{"formula": "La/Na co-substituted Sr5Ti4O13 (Ruddlesden-Popper phase, 2 La and 2 Na replacing Sr in 2 f.u.)", "case": "lowest arrangement found, stress-free, space group P1", "xc": "r²SCAN+rVV10", "remark": "not checked against measurements; its symmetry isn't settled", "mean bond length of Ti [Å]": 1.938, "shortest bond of Ti [Å]": 1.766, "effective coordination number of Ti": 5.7, "largest displacement of Ti from its ideal site [Å]": 0.25, "largest displacement of O from its ideal site [Å]": 0.38}
{"formula": "anatase TiO2 with 1 Al for Ti and 1 V for Ti in 16 formula units", "case": "lowest arrangement found, stress-free, space group Pm", "xc": "r²SCAN+rVV10", "remark": "not checked against measurements", "mean bond length of Ti [Å]": 1.941, "effective coordination number of Ti": 5.9, "mean bond length of Al [Å]": 1.909, "effective coordination number of Al": 5.9, "mean bond length of V [Å]": 1.853, "effective coordination number of V": 5.6}
{"formula": "yttrium- and antimony-doped TiO2 anatase (1 Y and 1 Sb in place of titanium in 16 formula units)", "case": "lowest arrangement found, stress-free, space group C2", "xc": "r²SCAN+rVV10", "remark": "not checked against measurements", "mean bond length of Ti [Å]": 1.947, "effective coordination number of Ti": 5.8, "mean bond length of Sb [Å]": 1.980, "effective coordination number of Sb": 6, "mean bond length of Y [Å]": 2.161, "effective coordination number of Y": 5.8}